* Mn substitution for Ti at the (131) TB of C54 TiSi2, 1 solute atom per 0.73 nm², axes chosen with a < b < c: DFT-r2SCAN (remark: not checked against measurements) solute segregation energy to the energetically preferred site from a substitutional site in bulk TiSi2 (negative if bound) -0.30 eV